[r2SCAN+rVV10] a shorted capacitor of wurtzite AlN (0001) between Al(110) electrodes, 8 cation planes thick, fcc Al strained to fit the film, abrupt single-domain model, at the interface that the polarization points away from (remark: not checked against measurements): out-of-plane separation Δz between the film's outermost cations and the electrode's terminating plane = 2.40 Å, out-of-plane buckling of the electrode's atomic layer adjacent to the film = 0.35 Å, net charge of the nearer electrode half by Bader partitioning, normalised to interface area = 6.64 e/nm², ⟨q_Bader⟩ of the film's outermost N atoms = -2.39 e, max. height of film N above the film's terminating cation layer = 0.61 Å
[harmonic transition-state theory on rev-vdW-DF2] scission of surface-bound IrCl(CO)2 into surface-bound IrCl(CO) and CO on the Al/Ir termination of IrAl(110) (remark: this method missed its lab check on barriers; the barrier may be too low, as DFT didn't follow the whole path): log10 of the forward rate coefficient in s⁻¹ at 200 °C = 11.2, log10 of the forward rate coefficient in s⁻¹ at 300 °C = 11.5, log10 of the forward rate coefficient in s⁻¹ at 400 °C = 11.6, common logarithm of the rate constant of the back reaction in s⁻¹ per site, at 300 °C and unit coverages = 5.1
[r2SCAN-D4//ωB97X-D3(BJ)] dissociative ionization of gaseous CHF3 into CF3 + H⁺ + 2 e⁻ by electron impact: thermodynamic threshold (T = 0 K) = 17.87 eV
[r2SCAN+rVV10] wz-GaN with a cation-site La concentration of 33.3%, (0001)-oriented film at +3% biaxial strain, single Ga32La16N48 special quasirandom structure: average QTAIM atomic charge of Ga = 1.57 e, average QTAIM atomic charge of La = 1.84 e, average QTAIM atomic charge of N = -1.66 e